First-principles data

formula, symmetry, system, theory, remark, average electron effective mass [m₀], experimental value
ordered GaAl₀.₅In₀.₅O₃, R3, -, DFT (PBEsol), -, 0.24, -
iron trigallide (FeGa₃), P4₂/mnm, -, DFT (r2SCAN), -, 0.95, -
ordered In₀.₅Ga₀.₅AlO₃, R3, -1.2% (101̄0) biaxial strain, DFT (LDA), -, 0.32, -
CoMgO₂, Pmn2₁, -, PBEsol+U, not the ground state, 0.30, -
ordered GeS₀.₅Se₀.₅, Pmn2₁, +3% (010) biaxial strain, DFT (LDA), -, 0.26, -
InGa2Al3N6, Cm, +2.4% biaxial strain in the (010) plane, PBE+D3, -, 0.20, -
ordered Ga₀.₅Al₀.₅P, P3m1, -, BLYP, -, 0.13, -
ordered Cd₀.₂₅Zn₀.₇₅O, Cm, "under uniaxial strain of +2% in the [100] direction, other dimensions fixed", GLLB-SC, -, 0.19, -
ordered ZnTe₀.₂₅Se₀.₇₅, R3m, -, DFT (PBEsol), -, 0.08, -
delafossite copper aluminum dioxide, R3̄m, -0.8% (0001) biaxial strain, DFT (r2SCAN), -, 0.72, -
InBN₂, R3m, -, PW91, -, 0.15, -
TlVC2, R3m, -, revPBE, doubtful: the gap is so narrow that the bands may be inverted, 0.18, -
TiO2(B), C2/m, -, GFN1-xTB (tight binding), doubtful, 2.45, "TiO2 (anatase, I41/amd): electron mass 1 m_e (single crystal)"
YInAl2O6, R32, -, DFT (PBE), -, 0.34, -
MoW₂S₄Se₂, P3m1, -, GFN1-xTB (tight binding), -, 0.83, -
SnCsClI₂, Pmmm, uniaxial strain ∥ [010]: -1.5%, LAK, -, 0.87, -
ordered Sn₀.₅Ge₀.₅N, Ima2, +0.5% (001) biaxial strain, PW91, -, 0.27, -
Mg₂PI, R3m, -, LDA (VWN), -, 0.17, -
SnGeO₃, C2/m, +0.75% (001) biaxial strain, vdW-DF-cx, -, 0.46, -
ordered ZnTe₀.₂₅S₀.₂₅Se₀.₅, P3m1, -1% (0001) biaxial strain, DFT (LDA), doubtful: the gap is so narrow that the bands may be inverted, 0.11, -
cubic perovskite magnesium titanium trioxide, -, -, DFT (PBEsol), -, 0.31, -
AlGaO₃, R3c, "(0001) in-plane biaxial strain of +1%, no out-of-plane cell relaxation", DFT (r2SCAN), -, 0.35, -
ordered Cd₀.₂₅Hg₀.₂₅Zn₀.₅S, P3m1, +3% (0001) biaxial strain, DFT (r2SCAN), -, 0.14, -
WMoO6, P21, -, DFT (PBE), doubtful, 0.48, -
α-plumbous oxide, -, +0.75% (001) biaxial strain, vdW-DF-cx, -, 0.32, -
ordered PbTi₀.₅Zr₀.₅O₃, P4/mcc, -, DFT (PBEsol), doubtful, 0.83, -
plumbous fluoride (PbF₂), P2₁2₁2₁, under +4.5% shear between [100] and [010], DFT (PBEsol), -, 0.75, -
zirconium orthogermanate (ZrGeO₄), P4̄m2, -, DFT (PBE), -, 0.26, -
ordered Cd₀.₅Zn₀.₅S, P4̄m2, at the lattice parameters of CdZnSe₂, DFT (r2SCAN), -, 0.15, -
CdSnS₂, -, "2D sheet, at the lattice parameters of SnCdSe₂", DFT (PBE), -, 0.40, -
BaPbZr2O6, Pmm2, -1.2% uniaxial strain along [100], DFT (LDA), -, 0.65, -
TeSnO4, Cmmm, -, PBE+D3, -, 0.42, -